DFT results

compound & space group & case & method & remark & ¹¹B isotropic HFCC [MHz] & ¹¹B anisotropic hyperfine constant b (A∥ = a + 2b) [MHz] \\
\hline
BN (boron nitride) & F-43m & O(N) defect, charge 0, spin 1/2, about Td symmetry, nucleus: B with 4 N at 1.56 to 1.58 Å, 2.49 Å from the atom with the most spin, mean of 12 alike & r2SCAN on HSE06 geometries & this charge is never the stable one; may not be the lowest state of this charge; not fully relaxed; the cell is far too small for this state; in a test radical the isotropic part was over 25% off the all-electron value & 1.23 & 0.38 \\